With HSE06 hybrid DFT, we obtain for the (100) Hf2PtSi2 surface in P4/mbm, No. 127 (12.6 Å thick film) a calculated energy band gap of 0.00 eV.
Calculations on I substituting for S in KNaS in Pnma (1 in 8) with r²SCAN+rVV10 yield an energy of substitution of 2.04 eV.